Computed values

Calculations on Mg at the Hf position in hafnium oxide (HfO2) [Pca2_1] (total magnetic moment 0 μB for q = 0 and 1 μB for q = -1) with DD-r2SCAN (remark: one charge is never the lowest (negative U); such values missed their lab check) yield an E(q = -1, Req of q = 0) − E(q = -1, Req of q = -1) of 4.53 eV.